Computed values

| Crystal | System | Functional | Remark | Result |
|---|---|---|---|---|
| amorphous InZnO_x (In/Zn = 5/1) | O atom (bonded to 3 In and 1 Zn; 2.68 Å from the defect) at an O vacancy holding two H (charge 0; as two H on metals; the missing O was bonded to 4 In and 1 Zn; nearest metals Zn at 1.7 Å, In at 2.4 Å, In at 2.6 Å, In at 2.7 Å and In at 2.7 Å) | HSE06 on r2SCAN geometries | such values missed their lab check; a learned potential made the glass | ¹⁷O quadrupole coupling constant (C_Q) 1.98 MHz |
| low-density a-InGaZnO$_{4}$ (ρ = 4.75 g/cm³) | O atom (bonded to 2 In, 1 Ga and 1 Zn at 1.90 to 2.22 Å), defect-free, quenched sample 5 | DFT-r2SCAN | such values missed their lab check; a learned potential made the glass | ¹⁷O quadrupole coupling constant (C_Q) -1.80 MHz; EFG asymmetry parameter η 0.74 |
| a-In$_{2}$O$_{3}$ | O atom (bonded to 3 In; 2.60 Å from the defect) at an O vacancy holding two H (charge 0; as two H on metals; the missing O was bonded to 4 In; nearest metals In at 2.0 Å, In at 2.1 Å, In at 2.9 Å, In at 3.2 Å and In at 3.6 Å) | LAK on r2SCAN geometries | such values missed their lab check; a learned potential made the glass; the structure isn't a minimum in HSE06 | ¹⁷O quadrupole coupling constant (C_Q) 4.91 MHz |
| amorphous GaZnO_x (Ga/Zn = 1/2) | O atom (bonded to 1 Ga and 3 Zn; 3.83 Å from the defect) at interstitial H (charge +1; as a hydroxyl; nearest metals Ga at 2.4 Å, Zn at 2.4 Å, Zn at 2.4 Å, Zn at 2.7 Å and Zn at 2.9 Å) | HSE06 on r2SCAN geometries | such values missed their lab check; a learned potential made the glass; includes a lasting rearrangement of the glass | ¹⁷O quadrupole coupling constant (C_Q) -2.94 MHz |
| amorphous 1:1:2 indium-gallium-zinc oxide | O atom (bonded to 2 In and 1 Zn; 3.87 Å from the defect) at interstitial H (charge +1; as a hydroxyl; nearest metals Ga at 2.5 Å, Zn at 2.6 Å, Zn at 2.6 Å, Ga at 2.7 Å and In at 2.7 Å) | HSE06 on r2SCAN geometries | such values missed their lab check; a learned potential made the glass | ¹⁷O quadrupole coupling constant (C_Q) 5.68 MHz |
| amorphous 2:1:2 indium-gallium-zinc oxide | O atom (bonded to 2 Ga and 1 Zn; 2.90 Å from the defect) at interstitial H (charge -1; as H on metal; nearest metals Zn at 1.5 Å, Zn at 1.9 Å, Zn at 2.3 Å, In at 2.7 Å and Zn at 3.3 Å) | HSE06 on r2SCAN geometries | such values missed their lab check; a learned potential made the glass; usually not the lowest form at this charge; includes a lasting rearrangement of the glass | ¹⁷O quadrupole coupling constant (C_Q) 4.06 MHz |
| amorphous In-Zn oxide (In:Zn = 1:1) | O atom (bonded to 3 In and 1 Zn; 3.58 Å from the defect) at interstitial H (charge +1; as a hydroxyl; nearest metals Zn at 2.5 Å, Zn at 2.6 Å, Zn at 2.6 Å, Zn at 2.7 Å and Zn at 2.7 Å) | LAK on r2SCAN geometries | such values missed their lab check; a learned potential made the glass; the structure isn't a minimum in HSE06; includes a lasting rearrangement of the glass | ¹⁷O quadrupole coupling constant (C_Q) 1.57 MHz |
| amorphous 3:1:1 indium-gallium-zinc oxide | O atom (bonded to 2 Ga and 1 Zn; 2.90 Å from the defect) at interstitial H (charge -1; as H on metal; nearest metals Zn at 1.7 Å, In at 1.9 Å, Zn at 2.5 Å, Ga at 3.0 Å and In at 3.1 Å) | DFT-r2SCAN | such values missed their lab check; a learned potential made the glass; usually not the lowest form at this charge | ¹⁷O quadrupole coupling constant (C_Q) 4.61 MHz; EFG asymmetry parameter η 0.49 |
| amorphous 2:2:1 indium-gallium-zinc oxide | O atom (bonded to 2 In and 2 Zn; 3.15 Å from the defect) at interstitial H (charge -1; as H on metal; nearest metals In at 1.9 Å, In at 1.9 Å, Zn at 3.0 Å, Ga at 3.3 Å and In at 3.4 Å) | LAK on r2SCAN geometries | such values missed their lab check; a learned potential made the glass; usually not the lowest form at this charge | ¹⁷O quadrupole coupling constant (C_Q) 2.64 MHz |
| amorphous Ga-Zn oxide (Ga:Zn = 5:1) | O atom (bonded to 4 Ga at 1.89 to 2.11 Å), defect-free, quenched sample 2 | HSE06 on r2SCAN geometries | such values missed their lab check; a learned potential made the glass | ¹⁷O quadrupole coupling constant (C_Q) 2.82 MHz |
| amorphous 2:1:1 indium-gallium-zinc oxide | O atom (bonded to 1 In and 2 Ga at 1.89 to 2.09 Å), defect-free, quenched sample 3 | LAK on r2SCAN geometries | such values missed their lab check; a learned potential made the glass | ¹⁷O quadrupole coupling constant (C_Q) 3.95 MHz |
| amorphous 5:1:6 indium-gallium-zinc oxide | O atom (bonded to 2 In and 2 Zn at 1.93 to 2.44 Å), defect-free, quenched sample 3 | HSE06 on r2SCAN geometries | such values missed their lab check; a learned potential made the glass | ¹⁷O quadrupole coupling constant (C_Q) 2.63 MHz |
| amorphous InZnO_x (In/Zn = 2/1) | O atom (bonded to 2 In and 2 Zn; 3.43 Å from the defect) at an O vacancy holding two H (charge +2; as one H on metal and a hydroxyl; the missing O was bonded to 2 In and 2 Zn; nearest metals In at 2.0 Å, Zn at 2.1 Å, In at 2.7 Å, Zn at 3.3 Å and Zn at 3.4 Å) | HSE06 on r2SCAN geometries | such values missed their lab check; a learned potential made the glass | ¹⁷O quadrupole coupling constant (C_Q) 3.03 MHz |
| amorphous InGaO_x (In/Ga = 1/1) | O atom (bonded to 2 In and 1 Ga; 3.61 Å from the defect) at interstitial H (charge -1; as a hydroxyl; nearest metals Ga at 2.4 Å, Ga at 2.4 Å, Ga at 2.6 Å, In at 2.9 Å and In at 3.1 Å) | LAK on r2SCAN geometries | such values missed their lab check; a learned potential made the glass; it may ionize in a larger cell; metals trap two of the electrons, and in HSE06 such forms are almost never as stable as charge +1; includes a lasting rearrangement of the glass; the sign means little, as η is near 1 | ¹⁷O quadrupole coupling constant (C_Q) 5.37 MHz |
| a-Ga$_{2}$O$_{3}$ | O atom (bonded to 3 Ga at 1.83 to 1.92 Å), defect-free, quenched sample 1 | r2SCAN with semicore states | such values missed their lab check; a learned potential made the glass | ¹⁷O quadrupole coupling constant (C_Q) 5.50 MHz |
| amorphous 2:1:3 indium-gallium-zinc oxide | O atom (bonded to 2 In and 2 Zn; to 1 In and 2 Zn without the defect; 3.07 Å from the defect) at interstitial H (charge -1; as H on metal; nearest metals Zn at 1.6 Å, Zn at 1.7 Å, In at 2.9 Å, In at 3.1 Å and Zn at 3.3 Å) | LAK on r2SCAN geometries | such values missed their lab check; a learned potential made the glass; usually not the lowest form at this charge | ¹⁷O quadrupole coupling constant (C_Q) -2.54 MHz |